{"compound": "cleavage of Si3H8* into SiH3SiH2SiH2* + H* on a NbSi2(10-12) slab terminated by Si and pre-covered by 7.8 CH3O per nm²", "system": "1.53 nm² surface supercell", "method": "rev-vdW-DF2", "remark": "the barrier may be too high, as the path starts above the reactants' lowest state; the surface itself rearranges; the layer rearranges into a higher form than its reference, and a lower one may exist", "length of the breaking Si-H bond in the transition state [Å]": 1.65, "magnitude of the imaginary vibrational wavenumber at the saddle point, slab kept rigid [cm⁻¹]": 207, "net atomic Bader charges summed over the adsorbate in the transition state [e]": -0.17, "zero-point vibrational energy correction to the forward reaction barrier [eV]": -0.04}